First-principles data

When NaF (NaCl structure, Fm-3m) is measured, the electronic permittivity is 1.74 (square of refractive index). At the DFT-r2SCAN level, NaF (P42/mcm) shows an electronic permittivity of 1.73.

According to a learned potential, harmonic, on a structure that the potential relaxed and DFT didn't, Na3Li4Zn3Cl13 (P63) has a lowest optical phonon at Γ (negative if imaginary) by a learned potential of 35 cm⁻¹, a highest phonon at Γ without the LO shift by a learned potential of 445 cm⁻¹, a lowest phonon among the waves that double the cell (negative if imaginary) by a learned potential of 21 cm⁻¹, a most imaginary phonon (negative, or 0 if there is none) by a learned potential of 0 cm⁻¹, a top of the phonon spectrum by a learned potential of 462 cm⁻¹ and a mean phonon frequency by a learned potential of 184 cm⁻¹.